Calculated properties

r²SCAN+D3(BJ) run on MgO [Fm-3m], +2.4% biaxial strain in the (001) plane, other dimensions held finished: ΔE vs. the undeformed cell = 13.21 meV/atom, mean in-plane stress (negative in compression) = 8.943 GPa
MEAM (force field) run on fcc Ir, (001) in-plane biaxial strain of -1.5% finished: ΔE vs. the undeformed cell = 13.37 meV/atom, mean in-plane stress (negative in compression) = -10.38 GPa
SevenNet-l3i5 (machine-learned potential) run on breithauptite (NiSb), +3% uniaxial deformation along [0001] finished: ΔE vs. the undeformed cell = 5.284 meV/atom, applied uniaxial stress (σ > 0 for tension) = 3.138 GPa
Stillinger-Weber (force field) run on zinc-blende ZnS [F-43m], +2.4% biaxial strain in the (001) plane finished: ΔE vs. the undeformed cell = 5.816 meV/atom, mean in-plane stress (negative in compression) = 2.023 GPa
PET-OMAD-S (machine-learned potential) run on Mo [#229], under +1.5% shear between [110] and [001] finished: ΔE vs. the undeformed cell = 0.847 meV/atom, shear stress = 1.155 GPa
revPBE run on Ag [Fm-3m], +0.75% biaxial strain in the (001) plane (remark: doubtful: the k-mesh, or the interpolation on it, may be too coarse) finished: ΔE vs. the undeformed cell = 0.244 meV/atom, mean in-plane stress (negative in compression) = 0.262 GPa
GGA-PBEsol run on 2H-SiC, -2.25% biaxial strain in (101̄0), no Poisson relaxation finished: ΔE vs. the undeformed cell = 19.99 meV/atom, mean in-plane stress (negative in compression) = -14.29 GPa
PBE+D3 run on MgGeN₂ [#156], (0001) in-plane biaxial strain of -3% finished: ΔE vs. the undeformed cell = 23.25 meV/atom, mean in-plane stress (negative in compression) = -10.61 GPa
rSCAN run on antifluorite Mg₂Si, +2.4% uniaxial deformation along [111] finished: ΔE vs. the undeformed cell = 4.246 meV/atom, applied uniaxial stress (σ > 0 for tension) = 2.638 GPa
PET-OMAD-S (machine-learned potential) run on rock-salt HfN [Fm-3m], -1.2% biaxial strain in the (110) plane finished: ΔE vs. the undeformed cell = 5.314 meV/atom, mean in-plane stress (negative in compression) = -6.196 GPa
SevenNet-l3i5 (machine-learned potential) run on SiGe [#187], -3.6% biaxial strain in (101̄0), no Poisson relaxation finished: ΔE vs. the undeformed cell = 32.31 meV/atom, mean in-plane stress (negative in compression) = -7.085 GPa
GGA-PBEsol run on YGaN₂ [#156], -2.25% biaxial strain in (112̄0), no Poisson relaxation finished: ΔE vs. the undeformed cell = 14.81 meV/atom, mean in-plane stress (negative in compression) = -7.058 GPa
LDA run on delafossite CuAlO₂ [#166], (0001) in-plane biaxial strain of -3% finished: ΔE vs. the undeformed cell = 21.49 meV/atom, mean in-plane stress (negative in compression) = -12.72 GPa
PET-MAD-S 1.6 (machine-learned potential) run on cubic Li₂S, (110) in-plane biaxial strain of +3% finished: ΔE vs. the undeformed cell = 8.050 meV/atom, mean in-plane stress (negative in compression) = 2.629 GPa
PET-OMat-S+D3(BJ) (machine-learned potential) run on delafossite CuGaO2 [R-3m], +3.6% uniaxial strain along [0001] finished: ΔE vs. the undeformed cell = 17.69 meV/atom, applied uniaxial stress (σ > 0 for tension) = 14.04 GPa
GFN1-xTB (tight binding) run on fcc Cu, -2.25% biaxial strain in (001), no Poisson relaxation finished: ΔE vs. the undeformed cell = 7.029 meV/atom, mean in-plane stress (negative in compression) = -3.875 GPa